First-principles data

compound	symmetry	system	functional	remark	result
Al3Co2Mn	P4/mmm	(100) facet, MnCo2-terminated, with 3 Al beneath	r2SCAN	-	E_vac − EF 3.99 eV
BKNa2O3	Pmmn	Be atom occupying a B lattice site	r2SCAN with HSE06 band edges	further charges may be stable	spectral width of the emission at room temperature (e⁻ capture, initial q = 0) 0.76 eV